First-principles data

the gas-phase reaction WCl6 + NH3 → WCl5(NH2) + HCl by transition-state theory on CCSD(T)//PBE0-D3(BJ) (remark: not checked against measurements; the barrier from the reactants' complex may be much higher) -> lg(k′/s⁻¹) at 200 °C and 100 Pa coreactant partial pressure, pseudo-first-order -5.5, lg(k′/s⁻¹) at 300 °C and 100 Pa coreactant partial pressure, pseudo-first-order -4.1, lg(k′/s⁻¹) at 400 °C and 100 Pa coreactant partial pressure, pseudo-first-order -3.0
the gas-phase reaction BEt3 + HF → BEt2F + C2H6 by transition-state theory on r2SCAN-D4//PBE0-D3(BJ) (remark: not checked against measurements; the barrier from the reactants' complex may be much higher) -> lg(k′/s⁻¹) at 200 °C and 100 Pa coreactant partial pressure, pseudo-first-order -3.7, lg(k′/s⁻¹) at 300 °C and 100 Pa coreactant partial pressure, pseudo-first-order -2.5, lg(k′/s⁻¹) at 400 °C and 100 Pa coreactant partial pressure, pseudo-first-order -1.7
gas-phase reaction GeBr4 + NH3 → GeBr3(NH2) + HBr by transition-state theory on r2SCAN-D4//PBE0-D3(BJ) (remark: not checked against measurements; the barrier from the reactants' complex may be much higher) -> lg(k′/s⁻¹) at 200 °C and 100 Pa coreactant partial pressure, pseudo-first-order -4.1, lg(k′/s⁻¹) at 300 °C and 100 Pa coreactant partial pressure, pseudo-first-order -3.0, lg(k′/s⁻¹) at 400 °C and 100 Pa coreactant partial pressure, pseudo-first-order -2.1
gas-phase reaction In(OEt)3 + H2O → In(OH)(OEt)2 + EtOH by transition-state theory on ωB97M(2)//PBE0-D3(BJ) (remark: not checked against measurements; the saddle lies below the separated products; the reactants first form a complex; the barrier from the reactants' complex may be much higher) -> lg(k′/s⁻¹) at 300 °C and 100 Pa coreactant partial pressure, pseudo-first-order 6.4, lg(k′/s⁻¹) at 400 °C and 100 Pa coreactant partial pressure, pseudo-first-order 5.8
the gas-phase reaction GaI3 + H2O → GaI2(OH) + HI by transition-state theory on r2SCAN-D4//PBE0-D3(BJ) (remark: not checked against measurements; the saddle lies below the separated products; the barrier from the reactants' complex may be much higher) -> lg(k′/s⁻¹) at 200 °C and 100 Pa coreactant partial pressure, pseudo-first-order -2.0, lg(k′/s⁻¹) at 300 °C and 100 Pa coreactant partial pressure, pseudo-first-order -1.1, lg(k′/s⁻¹) at 400 °C and 100 Pa coreactant partial pressure, pseudo-first-order -0.4
gas-phase reaction Ni(acac)2 + H2 → NiH(acac) + Hacac, acac: acetylacetonato by transition-state theory on CCSD(T)//PBE0-D3(BJ) (remark: not checked against measurements; the saddle lies below the separated products; a ground state's spin is unsure; the program warned about an electronic state; the products need a change of spin; oxidative addition wasn't searched) -> lg(k′/s⁻¹) at 200 °C and 100 Pa coreactant partial pressure, pseudo-first-order -9.0, lg(k′/s⁻¹) at 300 °C and 100 Pa coreactant partial pressure, pseudo-first-order -6.6, lg(k′/s⁻¹) at 400 °C and 100 Pa coreactant partial pressure, pseudo-first-order -5.0
gas-phase reaction P(NEtMe)3 + H2O → P(NEtMe)2(OH) + HNEtMe by transition-state theory on CCSD(T)//PBE0-D3(BJ) (remark: not checked against measurements; the barrier from the reactants' complex may be much higher) -> lg(k′/s⁻¹) at 200 °C and 100 Pa coreactant partial pressure, pseudo-first-order -13.4, lg(k′/s⁻¹) at 300 °C and 100 Pa coreactant partial pressure, pseudo-first-order -10.8, lg(k′/s⁻¹) at 400 °C and 100 Pa coreactant partial pressure, pseudo-first-order -8.9
gas-phase reaction Ru(EtCp)(dmpd) + H2 → Ru(dmpd)H + EtCpH, dmpd: 2,4-dimethylpentadienyl by transition-state theory on CCSD(T)//PBE0-D3(BJ) (remark: not checked against measurements; the saddle lies below the separated products; oxidative addition wasn't searched) -> lg(k′/s⁻¹) at 200 °C and 100 Pa coreactant partial pressure, pseudo-first-order -23.6, lg(k′/s⁻¹) at 300 °C and 100 Pa coreactant partial pressure, pseudo-first-order -17.6, lg(k′/s⁻¹) at 400 °C and 100 Pa coreactant partial pressure, pseudo-first-order -13.4
gas-phase reaction TiI4 + NH3 → TiI3(NH2) + HI by transition-state theory on ωB97M(2)//PBE0-D3(BJ) (remark: not checked against measurements; the barrier from the reactants' complex may be much higher) -> lg(k′/s⁻¹) at 200 °C and 100 Pa coreactant partial pressure, pseudo-first-order -5.9, lg(k′/s⁻¹) at 300 °C and 100 Pa coreactant partial pressure, pseudo-first-order -4.2, lg(k′/s⁻¹) at 400 °C and 100 Pa coreactant partial pressure, pseudo-first-order -3.0
gas-phase reaction In(OtBu)3 + H2O → In(OH)(OtBu)2 + tBuOH by transition-state theory on ωB97M-V//PBE0-D3(BJ) (remark: not checked against measurements; the saddle lies below the separated products; the reactants first form a complex; the barrier from the reactants' complex may be much higher; at the collision or kT/h limit) -> lg(k′/s⁻¹) at 300 °C and 100 Pa coreactant partial pressure, pseudo-first-order 6.9
the gas-phase reaction BMe3 + NH3 → BMe2(NH2) + CH4 by transition-state theory on r2SCAN-D4//PBE0-D3(BJ) (remark: not checked against measurements; the barrier from the reactants' complex may be much higher) -> lg(k′/s⁻¹) at 200 °C and 100 Pa coreactant partial pressure, pseudo-first-order -7.6, lg(k′/s⁻¹) at 300 °C and 100 Pa coreactant partial pressure, pseudo-first-order -5.9, lg(k′/s⁻¹) at 400 °C and 100 Pa coreactant partial pressure, pseudo-first-order -4.6
gas-phase reaction Sn(NMe2)4 + H2S → Sn(NMe2)3(SH) + HNMe2 by transition-state theory on r2SCAN-D4//PBE0-D3(BJ) (remark: not checked against measurements; the reactants first form a complex; the barrier from the reactants' complex may be much higher) -> lg(k′/s⁻¹) at 200 °C and 100 Pa coreactant partial pressure, pseudo-first-order 5.2, lg(k′/s⁻¹) at 300 °C and 100 Pa coreactant partial pressure, pseudo-first-order 4.9, lg(k′/s⁻¹) at 400 °C and 100 Pa coreactant partial pressure, pseudo-first-order 4.6
the gas-phase reaction Mo(Me-amd)3 + NH3 → Mo(NH2)(Me-amd)2 + HMe-amd, Me-amd: N,N'-dimethylacetamidinato by transition-state theory on ωB97M-V//PBE0-D3(BJ) (remark: not checked against measurements; the saddle lies below the separated products; a ground state's spin is unsure; the reactants first form a complex; the barrier from the reactants' complex may be much higher) -> lg(k′/s⁻¹) at 200 °C and 100 Pa coreactant partial pressure, pseudo-first-order -2.4, lg(k′/s⁻¹) at 300 °C and 100 Pa coreactant partial pressure, pseudo-first-order -0.3, lg(k′/s⁻¹) at 400 °C and 100 Pa coreactant partial pressure, pseudo-first-order 1.1
gas-phase reaction SiMe(OMe)3 + NH3 → SiMe(NH2)(OMe)2 + MeOH by transition-state theory on ωB97M(2)//PBE0-D3(BJ) (remark: not checked against measurements; the barrier from the reactants' complex may be much higher) -> lg(k′/s⁻¹) at 200 °C and 100 Pa coreactant partial pressure, pseudo-first-order -12.8, lg(k′/s⁻¹) at 300 °C and 100 Pa coreactant partial pressure, pseudo-first-order -10.2, lg(k′/s⁻¹) at 400 °C and 100 Pa coreactant partial pressure, pseudo-first-order -8.4
the gas-phase reaction Si(OiPr)4 + HF → SiF(OiPr)3 + iPrOH by transition-state theory on ωB97M-V//PBE0-D3(BJ) (remark: not checked against measurements; the barrier from the reactants' complex may be much higher) -> lg(k′/s⁻¹) at 200 °C and 100 Pa coreactant partial pressure, pseudo-first-order -3.1, lg(k′/s⁻¹) at 300 °C and 100 Pa coreactant partial pressure, pseudo-first-order -2.1, lg(k′/s⁻¹) at 400 °C and 100 Pa coreactant partial pressure, pseudo-first-order -1.4
the gas-phase reaction ZrMe4 + H2S → ZrMe3(SH) + CH4 by transition-state theory on CCSD(T)//PBE0-D3(BJ) (remark: not checked against measurements; the barrier from the reactants' complex may be much higher) -> lg(k′/s⁻¹) at 200 °C and 100 Pa coreactant partial pressure, pseudo-first-order 0.4, lg(k′/s⁻¹) at 300 °C and 100 Pa coreactant partial pressure, pseudo-first-order 0.9, lg(k′/s⁻¹) at 400 °C and 100 Pa coreactant partial pressure, pseudo-first-order 1.3
gas-phase reaction Hf(OMe)4 + NH3 → Hf(NH2)(OMe)3 + MeOH by transition-state theory on ωB97M(2)//PBE0-D3(BJ) (remark: not checked against measurements; the saddle lies below the separated products; the barrier from the reactants' complex may be much higher) -> lg(k′/s⁻¹) at 200 °C and 100 Pa coreactant partial pressure, pseudo-first-order -1.4, lg(k′/s⁻¹) at 300 °C and 100 Pa coreactant partial pressure, pseudo-first-order -0.6, lg(k′/s⁻¹) at 400 °C and 100 Pa coreactant partial pressure, pseudo-first-order 0.0
gas-phase reaction Ti(NEt2)4 + HF → TiF(NEt2)3 + HNEt2 by transition-state theory on r2SCAN-D4//PBE0-D3(BJ) (remark: not checked against measurements; the reactants first form a complex; the barrier from the reactants' complex may be much higher; at the collision or kT/h limit) -> lg(k′/s⁻¹) at 200 °C and 100 Pa coreactant partial pressure, pseudo-first-order 6.9
gas-phase reaction TaEt5 + H2O → TaEt4(OH) + C2H6 by transition-state theory on PBE0-D3(BJ) (remark: not checked against measurements; the barrier from the reactants' complex may be much higher) -> lg(k′/s⁻¹) at 200 °C and 100 Pa coreactant partial pressure, pseudo-first-order 0.3, lg(k′/s⁻¹) at 300 °C and 100 Pa coreactant partial pressure, pseudo-first-order 0.6, lg(k′/s⁻¹) at 400 °C and 100 Pa coreactant partial pressure, pseudo-first-order 0.9
the gas-phase reaction CoCp(cod) + H2 → CoH(cod) + CpH, cod: 1,5-cyclooctadiene by transition-state theory on ωB97M-V//PBE0-D3(BJ) (remark: not checked against measurements; spin-contaminated; the products need a change of spin; oxidative addition wasn't searched) -> lg(k′/s⁻¹) at 200 °C and 100 Pa coreactant partial pressure, pseudo-first-order -21.3, lg(k′/s⁻¹) at 300 °C and 100 Pa coreactant partial pressure, pseudo-first-order -16.8, lg(k′/s⁻¹) at 400 °C and 100 Pa coreactant partial pressure, pseudo-first-order -13.7
gas-phase reaction Si2H6 + NH3 → SiH2(SiH3)(NH2) + H2 by transition-state theory on PBE0-D3(BJ) (remark: not checked against measurements; the barrier from the reactants' complex may be much higher) -> lg(k′/s⁻¹) at 200 °C and 100 Pa coreactant partial pressure, pseudo-first-order -13.1, lg(k′/s⁻¹) at 300 °C and 100 Pa coreactant partial pressure, pseudo-first-order -10.3, lg(k′/s⁻¹) at 400 °C and 100 Pa coreactant partial pressure, pseudo-first-order -8.2
the gas-phase reaction Al(OiPr)3 + H2S → Al(OiPr)2(SH) + iPrOH by transition-state theory on r2SCAN-D4//PBE0-D3(BJ) (remark: not checked against measurements; the saddle lies below the separated products; the reactants first form a complex; the barrier from the reactants' complex may be much higher) -> lg(k′/s⁻¹) at 200 °C and 100 Pa coreactant partial pressure, pseudo-first-order 6.2, lg(k′/s⁻¹) at 300 °C and 100 Pa coreactant partial pressure, pseudo-first-order 5.6, lg(k′/s⁻¹) at 400 °C and 100 Pa coreactant partial pressure, pseudo-first-order 5.1
gas-phase reaction Pt(MeCp)Me3 + SiH4 → Pt(MeCp)HMe2 + SiH3Me by transition-state theory on CCSD(T)//PBE0-D3(BJ) (remark: not checked against measurements; oxidative addition wasn't searched) -> lg(k′/s⁻¹) at 200 °C and 100 Pa coreactant partial pressure, pseudo-first-order -17.5, lg(k′/s⁻¹) at 300 °C and 100 Pa coreactant partial pressure, pseudo-first-order -14.1, lg(k′/s⁻¹) at 400 °C and 100 Pa coreactant partial pressure, pseudo-first-order -11.7
gas-phase reaction Hf(NMe2)4 + NH3 → Hf(NH2)(NMe2)3 + HNMe2 by transition-state theory on PBE0-D3(BJ) (remark: not checked against measurements; the saddle lies below the separated products; the barrier from the reactants' complex may be much higher) -> lg(k′/s⁻¹) at 200 °C and 100 Pa coreactant partial pressure, pseudo-first-order 0.4, lg(k′/s⁻¹) at 300 °C and 100 Pa coreactant partial pressure, pseudo-first-order 0.7, lg(k′/s⁻¹) at 400 °C and 100 Pa coreactant partial pressure, pseudo-first-order 0.9
gas-phase reaction InMe2(OiPr) + H2O → InMe(OH)(OiPr) + CH4 by transition-state theory on r2SCAN-D4//PBE0-D3(BJ) (remark: not checked against measurements; the barrier from the reactants' complex may be much higher) -> lg(k′/s⁻¹) at 200 °C and 100 Pa coreactant partial pressure, pseudo-first-order -2.5, lg(k′/s⁻¹) at 300 °C and 100 Pa coreactant partial pressure, pseudo-first-order -1.7, lg(k′/s⁻¹) at 400 °C and 100 Pa coreactant partial pressure, pseudo-first-order -1.1
gas-phase reaction RhCl3 + SiH4 → RhHCl2 + SiH3Cl by transition-state theory on ωB97M(2)//PBE0-D3(BJ) (remark: not checked against measurements; a ground state's spin is unsure; the reactants first form a complex; the products need a change of spin; a lower saddle may have been missed; oxidative addition wasn't searched; at the collision or kT/h limit) -> lg(k′/s⁻¹) at 300 °C and 100 Pa coreactant partial pressure, pseudo-first-order 6.8, lg(k′/s⁻¹) at 400 °C and 100 Pa coreactant partial pressure, pseudo-first-order 6.8
the gas-phase reaction Rh(EtCp)(cod) + H2 → RhH(cod) + EtCpH, cod: 1,5-cyclooctadiene by transition-state theory on CCSD(T)//PBE0-D3(BJ) (remark: not checked against measurements; the saddle lies below the separated products; oxidative addition wasn't searched) -> lg(k′/s⁻¹) at 200 °C and 100 Pa coreactant partial pressure, pseudo-first-order -14.9, lg(k′/s⁻¹) at 300 °C and 100 Pa coreactant partial pressure, pseudo-first-order -11.6, lg(k′/s⁻¹) at 400 °C and 100 Pa coreactant partial pressure, pseudo-first-order -9.3
gas-phase reaction AlHMe2 + HF → AlMe2F + H2 by transition-state theory on ωB97M-V (remark: not checked against measurements; the reactants first form a complex; the barrier from the reactants' complex may be much higher) -> lg(k′/s⁻¹) at 200 °C and 100 Pa coreactant partial pressure, pseudo-first-order 7.0, lg(k′/s⁻¹) at 300 °C and 100 Pa coreactant partial pressure, pseudo-first-order 6.3, lg(k′/s⁻¹) at 400 °C and 100 Pa coreactant partial pressure, pseudo-first-order 5.8
gas-phase reaction Ga(acac)3 + H2O → Ga(OH)(acac)2 + Hacac, acac: acetylacetonato by transition-state theory on ωB97M-V//PBE0-D3(BJ) (remark: not checked against measurements; a lower saddle may have been missed; the barrier from the reactants' complex may be much higher) -> lg(k′/s⁻¹) at 200 °C and 100 Pa coreactant partial pressure, pseudo-first-order -6.7, lg(k′/s⁻¹) at 300 °C and 100 Pa coreactant partial pressure, pseudo-first-order -5.1, lg(k′/s⁻¹) at 400 °C and 100 Pa coreactant partial pressure, pseudo-first-order -4.0
gas-phase reaction TiCl4 + SiH4 → TiHCl3 + SiH3Cl by transition-state theory on ωB97M-V//PBE0-D3(BJ) (remark: not checked against measurements) -> lg(k′/s⁻¹) at 200 °C and 100 Pa coreactant partial pressure, pseudo-first-order -10.2, lg(k′/s⁻¹) at 300 °C and 100 Pa coreactant partial pressure, pseudo-first-order -7.7, lg(k′/s⁻¹) at 400 °C and 100 Pa coreactant partial pressure, pseudo-first-order -6.0
gas-phase reaction Zn(OEt)2 + H2S → Zn(OEt)(SH) + EtOH by transition-state theory on PBE0-D3(BJ) (remark: not checked against measurements; the reactants first form a complex; the barrier from the reactants' complex may be much higher) -> lg(k′/s⁻¹) at 200 °C and 100 Pa coreactant partial pressure, pseudo-first-order 5.2, lg(k′/s⁻¹) at 300 °C and 100 Pa coreactant partial pressure, pseudo-first-order 4.7, lg(k′/s⁻¹) at 400 °C and 100 Pa coreactant partial pressure, pseudo-first-order 4.3
the gas-phase reaction OsCp2 + NH3 → OsCp(NH2) + CpH by transition-state theory on ωB97M(2)//PBE0-D3(BJ) (remark: not checked against measurements; the saddle lies below the separated products; the barrier from the reactants' complex may be much higher) -> lg(k′/s⁻¹) at 200 °C and 100 Pa coreactant partial pressure, pseudo-first-order -24.7, lg(k′/s⁻¹) at 300 °C and 100 Pa coreactant partial pressure, pseudo-first-order -18.5, lg(k′/s⁻¹) at 400 °C and 100 Pa coreactant partial pressure, pseudo-first-order -14.3